Simulation summary

* N vacancy near the Si₃N₄-on-Si(001) interface after F addition to the defect, distance from interface 1 into the amorphous Si₃N₄: 2.1 Å: HSE (remark: one site in one model; a lower state of another sort isn't counted; includes a wider rearrangement of the stack; the defect moves or rebonds away from this site; not checked against measurements) passivation reaction energy (negative if exothermic) exchanging atoms with F2 molecules (Fermi level at mid-gap of Si) -6.83 eV, passivation reaction energy (negative if exothermic) from HF, releasing 1/2 H2 (Fermi level at mid-gap of Si) -3.92 eV
* Y₃Al₅O₁₂ garnet, Ag replacing Al, at the 16a Wyckoff position with 6 O nearest neighbours, average distance 1.92 Å: r²SCAN (remark: the spin is unsure) local moment on the Ag atom (charge 0, in its PAW sphere) 0.81 μB, local moment on the Ag atom (charge -1, in its PAW sphere) 0.51 μB
* a-InGaZnO₄ model prepared by cooling at 270 K/ps, O atom (bonded to 2 In and 2 Zn; 3.51 Å from the defect) at an O vacancy with one H 3.0 Å away (charge -1; as H on metal; the missing O was bonded to 1 In, 1 Ga and 1 Zn; the metals nearest to the vacant site are Zn at 1.6 Å, In at 2.0 Å, Ga at 2.5 Å, Zn at 3.1 Å and Zn at 3.5 Å): LAK on r2SCAN geometries (remark: such values missed their lab check; a learned potential made the glass; it may ionize in a larger cell; metals trap two of the electrons, and in HSE06 such forms are almost never as stable as charge +1; includes a lasting rearrangement of the glass) quadrupole coupling C_Q of ¹⁷O 2.64 MHz
* rock salt GaN with Mg on 12.5% of the cation sites and Ge on 12.5% of the cation sites, stress-free, one quasi-random Ga36Mg6Ge6N48 cell: LDA (remark: not checked against measurements) lattice constant a 4.190 Å
* wurtzite zinc monoxide, V_{Zn}-mediated Be_{Zn} diffusion, path: the lowest for long-range travel, charge -2: GGA-PBEsol (remark: not checked against measurements) migration barrier 1.67 eV
* freestanding Hf₀.₅Zr₀.₅O₂ membrane with (101) faces and 6 cation layers, derived from the tetragonal P42/nmc polymorph, indexed on a 3.6 × 3.6 × 5.2 Å cell, Hf and Zr in alternate planes, with 2 H2O taken up on each face, doped with 1 Ti for Hf per 45 Å² cell, dopants in the outermost cation layer at the face with the higher vacuum level before doping: PBEsol on r2SCAN+rVV10 geometries (remark: the same calculation in r2SCAN+rVV10 missed its lab check; the doped film is only metastable with the dopants in the middle) segregation energy from the film's middle (negative if favorable) -0.192 eV per Ti
* the gas-phase dissociative electron attachment e⁻ + MoO2H(iPr-amd) → MoO2H⁻ + iPr-amd, iPr-amd: N,N'-diisopropylacetamidinato: B2GP-PLYP-D3(BJ)//ωB97X-D3(BJ) (remark: not checked against measurements) thermochemical threshold energy at 0 K 2.93 eV
* RC for the gas-phase protolysis NiCl₂ + (CH₃)₃CNH₂ → Ni((CH₃)₃CNH)Cl + HCl, total spin 1: ωB97X-D3(BJ) entropy at 298 K and 1 bar relative to the separated reactants -138.8 J/(mol K), total Hirshfeld charge on the first reactant's atoms -0.31 e, net spin population on the first reactant's atoms 1.91
* near-interface V_Si at SiO₂/4H-SiC(1-100), 4-fold C-coordinated site in 4H-SiC, 2.8 Å away from interface 1: HISS (remark: one site in one model; shallow levels aren't counted; the defect moves or rebonds away from this site) stable charge with the Fermi level at the VBM of 4H-SiC 2 e, stable charge with the Fermi level at the CBM of 4H-SiC -3 e
* hydroxylated m-HfO₂(-111) (2.3 terminal OH nm⁻², 2.3 bridging OH nm⁻²), reaction O-H* + VOCl3 → O-VOCl2* + HCl (first ligand exchange), cell cross-section 1.31 nm² parallel to the surface: ωB97M-V//r2SCAN+rVV10 (remark: r2SCAN+rVV10 missed its lab check on barriers; a lower path may exist; the products lie above the transition state; the saddle covers only part of the step; the saddle may be that of another motion) activation barrier (from the start of the path) 0.12 eV, transition-state energy (relative to the separated reactants) -1.23 eV
* gallium mononitride in P6₃mc, No. 186, interstitial Na at the threading mixed (a+c) dislocation, b = (1/3)⟨11-23⟩, u = [0001], gliding on (1-100), lowest-energy core of those found, linear defect density 1/(10.4 Å): HSE06 on r2SCAN geometries (remark: the same calculation in r2SCAN missed its lab check in Si; the core shifts or is rebuilt, so it depends on the defects' spacing; may not be converged with the cell's size) binding energy to the dislocation (positive if they attract, charge +1) 3.05 eV
* SiCl₂ adsorbate on a tetragonal WSi₂(112) slab with Si termination and a pre-existing N adlayer of 4.8 atoms nm⁻², 1.24 nm² of surface per periodic cell: r2SCAN+rVV10//rev-vdW-DF2 (remark: the same calculation in rev-vdW-DF2 missed its lab check on clean surfaces; the surface itself rearranges; the layer has a lower arrangement that the search missed) adsorption energy (negative if bound) -2.51 eV, change in adsorption energy from the clean surface (positive if weaker) 0.10 eV
* single yttrium atom on the (100) face of aluminum: r2SCAN+rVV10 (remark: this method missed its lab check on barriers) hopping diffusion barrier in the easiest direction 0.453 eV, barrier for exchange with a surface atom 0.392 eV
* diamond-cubic germanium in Fd-3m, No. 227, Zn interstitial, at the measured lattice, charge +1, spin 1/2, about Td symmetry, nucleus: Ge with 4 Ge at 2.45 to 2.51 Å and 1 Zn at 2.87 Å, 2.87 Å from the atom with the most spin, mean of 6 alike: r2SCAN on HSE06 geometries (remark: probably depends on the cell's size) net spin on the atom (in its Voronoi cell) 0.010 electrons
* zinc-blende gallium monoarsenide, complex of Mg replacing Ga and O replacing As, charge -2, atom: O with 2 Ga at 1.92 Å and 1 Mg at 1.99 Å, part of the defect: PBEsol ΔSCF on r2SCAN geometries (remark: such values missed their lab check; one k-point can split like atoms by about 0.3 eV; less sure, as charge may have moved towards the hole) core-level O 1s binding-energy shift (relative to O on As's site at charge +1) -1.23 eV
* CuAu-I ordered In₀.₅Ga₀.₅As in P-4m2, No. 115, Ca interstitial, ordered alloy, lowest-energy configuration along the migration path: r²SCAN (remark: a rival form or path lies close; not checked against measurements) relaxation volume (charge +2, Fermi level at the valence band top) 27.8 Å³, relaxation volume (charge +2, Fermi level at the conduction band bottom) 58.6 Å³
* Mg/W co-substituted Pca2₁ Hf₀.₅Zr₀.₅O₂ (Mg on 6.25% of cation sites, W on 6.25% of cation sites), unstressed, one Hf₁₄Zr₁₄Mg₂W₂O₆₄ SQS, uniform polarization inversion, SA-type oxygen displacement across the cation planes, Pbcm structure on the path: r2SCAN+rVV10 mean travel of the anions relative to the cations 0.710 Å, effective charge of an anion over its travel -2.01 e
* titanium diboride in P6/mmm, No. 191, interstitial Ir diffusion: r²SCAN Bader charge of Ir (in the lowest state) -1.61 e, magnetic moment of Ir (in the lowest state) 0 μB, relaxation volume (in the lowest state) 26.7 Å³, shortest Ir-B distance (in the lowest state) 1.97 Å, shortest Ir-Ti distance (in the lowest state) 2.49 Å
* zinc-blende gallium monophosphide in F-43m, No. 216, complex of Te replacing P and a P-site vacancy, charge +2, atom: P with 4 Ga at 2.31 to 2.39 Å, 3.8 Å from the defect: HSE06 ΔSCF on r2SCAN geometries (remark: such values missed their lab check, which had only other elements; one k-point can split like atoms by about 0.3 eV) core-level P 2p binding-energy shift (relative to the perfect crystal) 0.78 eV
* Si(100)-(2×1):F with one F per dimer Si atom, one impact of a neutral 25 eV Cl atom, normal incidence, impact parameter 1.31 Å to Si (2.5 Å below the top) and 0.63 Å to another Si (3.9 Å below the top), slab at 0 K, depths below the host's highest atom, negative above it: r2SCAN molecular dynamics (remark: one trajectory, not a mean) kinetic energy of the slab (at 0.8 fs) 0.00 eV, kinetic energy of the slab (at 6.2 fs) 0.00 eV, kinetic energy of the slab (at 11.6 fs) 0.01 eV, kinetic energy of the slab (at 17 fs) 0.04 eV, kinetic energy of the slab (at 22.4 fs) 0.16 eV, kinetic energy of the slab (at 27.9 fs) 0.38 eV
* Al3Zr in I4/mmm, D023 structure: PBEsol + non-self-consistent spin-orbit coupling on rescaled r2SCAN geometries (remark: not checked against measurements) bulk ballistic conductance per area at 300 K (along [110]) 0.434 ×10¹⁵ S/m²
* In-Ga-Zn oxide (amorphous, 1:1:4 metal atomic ratio), O atom (bonded to 4 Zn at 1.95 to 2.01 Å), quenched structure 5, no defects: r²SCAN (remark: such values missed their lab check; a learned potential made the glass) quadrupole coupling C_Q of ¹⁷O -1.71 MHz, field-gradient asymmetry η 0.83
* MgO in Fm-3m, Sc on Mg's site, net spin 0 μB at charge +1 and 1 μB at charge 0: HISS mass-weighted displacement ΔQ between the charge states (+1/0) 1.16 amu^½ Å, largest displacement of an atom between the charge states (+1/0) 0.12 Å
* gas-phase ligand-exchange reaction IrCl₃ + SiH(CH₃)₃ → IrHCl₂ + SiCl(CH₃)₃: ωB97M-V//ωB97X-D3(BJ) Eckart tunneling factor at the highest transition state (100 °C) 1, Eckart tunneling factor at the highest transition state (200 °C) 1, Eckart tunneling factor at the highest transition state (300 °C) 1, Eckart tunneling factor at the highest transition state (400 °C) 1